DFT results

We ran r²SCAN on CdGaAsS (R3m) and found that its NLO coefficient d_powder is 43.5 pm/V, its maximum second-order NLO coefficient d for co-polarized fundamental and SH waves is 61.2 pm/V and its Miller's ratio is 0.106 pm/V. We ran r²SCAN on BaCl2·2H2O (P21/c) and found that its one-dimensional r.m.s. amplitude of vibration of barium atoms at 298 K is 0.129 Å, its one-dimensional r.m.s. amplitude of vibration of oxygen atoms at 298 K is 0.147 Å, its one-dimensional r.m.s. amplitude of vibration of hydrogen atoms at 298 K is 0.207 Å and its one-dimensional r.m.s. amplitude of vibration of chlorine atoms at 298 K is 0.144 Å. We ran r²SCAN on Zn2InCr3S8 (R-3m) (at 600 K) and found that its frequency at 50% cumulative lattice thermal conductivity is 45 cm⁻¹ and its frequency at 90% cumulative lattice thermal conductivity is 149 cm⁻¹. We ran r²SCAN + SOC on electrons in Mg2Cd3Se5 (I-4m2) and found that its Seebeck coefficient (1e+18 cm⁻³ doping, 900 K) is -406 μV K⁻¹, its Seebeck coefficient (1e+19 cm⁻³ doping, 900 K) is -217 μV K⁻¹ and its Seebeck coefficient (1e+20 cm⁻³ doping, 900 K) is -73 μV K⁻¹. We ran r²SCAN + SOC on Ag2HgGeTeSe3 (Cm) (remark: The undoped crystal's own electrons and holes change the coefficient by 10 μV/K or more up to 10¹⁹ per cm³ at 300 K, up to 10²⁰ at 600 K and up to 10²⁰ at 900 K, and the second set's often at heavier doping and lower temperature too. Those values, of which some even have their sign reversed, hang on the gap, and on giving electrons and holes the same relaxation time. r2SCAN usually makes a gap too narrow. HSE06 gives these bands a gap of 0.35 eV) and found that its lowest principal conductivity over scattering time at room temperature without doping is 0.33 ×10¹⁸ per Ω m s, its lowest principal conductivity over scattering time at 600 K without doping is 1.2 ×10¹⁸ per Ω m s and its lowest principal conductivity over scattering time at 900 K without doping is 2.4 ×10¹⁸ per Ω m s. When RhGe4 (P3121) is calculated with r²SCAN, the plasma frequency is 2.4 eV, the root-mean-square Fermi velocity is 0.35 ×10⁶ m/s, the electron–phonon coupling-weighted log-average phonon energy ħω_log is 14 meV, the root-mean-square phonon energy ħω_2 weighted by electron–phonon coupling is 17 meV, the electron-phonon coupling constant λ times mean square phonon energy is 170 meV² and the energy below which phonons contribute 50% of the EPC constant λ is 15 meV. When electrons in In3GeO6 (Cmc21) is calculated with HSE06 + SOC, the Seebeck coefficient (1e+18 cm⁻³ doping, 300 K) is -1 μV K⁻¹, the Seebeck coefficient (1e+19 cm⁻³ doping, 300 K) is -1 μV K⁻¹, the Seebeck coefficient (1e+20 cm⁻³ doping, 300 K) is -1 μV K⁻¹ and the Seebeck coefficient (1e+21 cm⁻³ doping, 300 K) is 0 μV K⁻¹. When Cd3SeS2 (Fdd2) is calculated with r²SCAN, the NLO coefficient d_powder is 16.5 pm/V, the maximum second-order NLO coefficient d for co-polarized fundamental and SH waves is 22.6 pm/V and the Miller's ratio is 0.147 pm/V. When Mn2GeS4 (Pnma) (at 600 K) is calculated with r²SCAN, the lattice contribution to the thermal conductivity along a within one grain of size 100 nm is 0.81 W/m·K, the κL ∥ b (within one 100 nm grain) is 1.1 W/m·K and the κL ∥ c (within one 100 nm grain) is 1.3 W/m·K. When La3NS3 (Pnma) is calculated with r²SCAN, the La phonon band center is 117 cm⁻¹, the N phonon band center is 399 cm⁻¹ and the S phonon band center is 203 cm⁻¹. When Zn2SnS4 (I-42m) (at 300 K) is calculated with r²SCAN, the lattice contribution to the thermal conductivity along a within one grain of size 100 nm is 3.7 W/m·K, the κL ∥ b (within one 100 nm grain) is 3.7 W/m·K and the κL ∥ c (within one 100 nm grain) is 5.8 W/m·K. We ran r²SCAN+rVV10 and r²SCAN on gold(I) cyanide (AuCN) (P6mm) and found that its maximum longitudinal piezoelectric coefficient e33* is 0.92 C m⁻², its hydrostatic d coefficient magnitude is 1.6 pC/N, its largest electromechanical coupling k_t² is 1.9 % and its thin-film piezo coefficient e31f (max.) is 0.57 C m⁻².